Compound, Symmetry, System, Theory, Remark, Result
Cu8TiPt2, Cm, -, r2SCAN, -, avg. distance from Ti to its 12 NNs 2.620 Å; avg. distance from Pt to its 12 NNs 2.619 Å
IrCo2Al4(0001) surface, R-3m, 19.4 Å slab, HSE06, -, DOS within ~0.2 eV of E_F 0.470 states/eV per atom
La4CSe3, P2/c, "neutral La vacancy (next to 2 C and 4 Se), 32-atom cell, from the pure elements", r2SCAN, -, defect formation energy 2.9 eV
MgIn2Se4, P-42m, "neutral oxygen in an interstitial position (O_i), supercell of 28 atoms", M05, -, calculated widest DOS gap near the Fermi level E_F 3.084 eV; calculated energy gap between occupied and unoccupied states 3.084 eV
Pt4AgPdGe2, Cm, -, HSE06, -, calculated band gap E_g 0.0 eV
Ti3NbC2N2, R3m, "Si substituting for C (next to 6 Ti), 1 in 8", SevenNet-l3i5 (machine-learned potential), -, ΔE_sub 2.8 eV
SrMg6Zn4, P-6m2, -, BEEF-vdW, -, volume per atom 22 Å3/atom
BaSrSn4O6, Amm2, -, AM05, doubtful: it includes the strain energy of another functional's geometry, energy relative to the composition-weighted average of BaSn2O3 and SrSn2O3 in their Cmcm forms -0.738 meV atom⁻¹
Sr2Ru3O8, C2/m, "neutral strontium vacancy (V_Sr), supercell of 26 atoms", HSE06, -, DOS within ~0.4 eV of E_F 0.107 states/eV per atom; spin polarisation near the Fermi level -42.79 %; cell spin magnetic moment 10 μB; largest local spin magnetic moment μ_spin 1.789 μB
CsNaPtAs2, Cmcm, -, PBEsol, -, heat of formation -0.5 eV/atom
Ti6TaSiC4, P-6m2, "neutral carbon vacancy (V_C) (site 1 of 2), supercell size: 48 atoms, reference: pure elements", PET-OMat-S (machine-learned potential), -, defect formation energy 2.4 eV
Hf4C3(11-20) surface, R-3m, 8.2 Å slab, r2SCAN, -, surface formation energy 3.2 J/m2
CoRh2Pd12, C2/m, -, HSE06, doubtful: it includes the strain energy of another functional's geometry, energy relative to the composition-weighted average of RhPd4 and CoPd4 in their R-3m forms -66.25 meV atom⁻¹
Sc2HfIr2, P-3m1, "neutral B interstitial, 45-atom cell", rev-vdW-DF2, -, DOS within ~0.4 eV of E_F 0.594 states/eV per atom
Cr5Al8, R3m, "silicon on the aluminum site (Si_Al) (next to 9 Al and 3 Cr), substitution level 1/16", r2SCAN, "doubtful: the cells may be in different spin or electronic states, so their differences needn't come from the stated change", DOS within ~0.4 eV of E_F 0.549 states/eV per atom; spin polarisation near the Fermi level -14.32 %; cell spin magnetic moment 15.88 μB; largest local spin magnetic moment μ_spin 2.653 μB
NaBi2TaO6, R3, "neutral Ta vacancy, 40-atom cell", RS-DDH, -, calculated widest DOS gap near the Fermi level E_F 2.095 eV; calculated energy gap between occupied and unoccupied states 0.000 eV; cell spin magnetic moment 1 μB; largest local spin magnetic moment μ_spin 0.057 μB
MgZrTiO5, Cm, "neutral Ti vacancy (site 2 of 2), 48-atom cell", r2SCAN, -, cell spin magnetic moment 2 μB; largest local spin magnetic moment μ_spin 0.625 μB
Sc2IrAl, P4/mmm, -, BEEF-vdW, -, volume per atom 18 Å3/atom
GaAl3As3Bi, R3m, -, r2SCAN, -, volume per atom 25 Å3/atom
Tl2InBiBr6, R3, "iodine on the bromine site (I_Br) (site 2 of 2), substitution level 1/18", PET-OMAD-S (machine-learned potential), -, ΔE_sub 0.4 eV
Pu2SbP, P4/mmm, -, PBEsol, -, DOS within ~0.4 eV of E_F 3.242 states/eV per atom; spin polarisation near the Fermi level 96.49 %; largest local spin magnetic moment μ_spin 4.730 μB; energy relative to the composition-weighted average of PuSb and PuP in their Fm-3m forms 141.6 meV atom⁻¹
Sc2S2Se(100) surface, Immm, 11.1 Å slab, rev-vdW-DF2, -, EA 4.2 eV
Mg2ZrPt3, P-3m1, "Cd substituting for Mg (site 3 of 3), 1 in 12", HSEsol, -, DOS within ~0.4 eV of E_F 0.396 states/eV per atom
Mg2CdHg4Te7, Cm, "neutral tellurium vacancy (V_Te) (site 7 of 7), supercell of 42 atoms", r2SCAN, -, calculated widest DOS gap near the Fermi level E_F 0.295 eV; calculated energy gap between occupied and unoccupied states 0.295 eV